gas-phase reaction InMe2I → InMeI + Me
functional: a collision-limit estimate on PBE0-D3(BJ)
remark: not checked against measurements
maximum possible log10 k∞ at 200 °C, k∞ in s⁻¹: -9.0
maximum possible log10 k∞ at 300 °C, k∞ in s⁻¹: -4.3
maximum possible log10 k∞ at 400 °C, k∞ in s⁻¹: -0.9

5-atom Ta cluster on the bare α-Al$_{2}$O$_{3}$(0001) surface, lowest form found, unreacted with the surface
functional: r²SCAN+rVV10
remark: this method missed its lab check; the flat form isn't level
binding energy per atom relative to isolated adatoms (positive = bound): 2.07 eV
ΔE for detaching one adatom to infinite separation on the surface: 2.71 eV
ΔE per atom relative to bulk metal: 2.43 eV
average binding energy per atom of the supported cluster, free-atom reference (positive = bound): 5.87 eV
energy required to break up into separate 3- and 2-atom clusters on the surface: 3.83 eV